First-principles data

HSE06 hybrid DFT predicts that Cs substituting for Rb (site 2 of 2) in Rb2PdF2Cl2 (Pmm2) (1 in 8) has a calculated E_LUMO − E_HOMO of 3.538 eV.
r2SCAN+rVV10 gives a neutral S-on-Te antisite (site 2 of 2) in WMo3S4Te4 (P-6m2) (48-atom cell) a calculated E_LUMO − E_HOMO of 0.000 eV.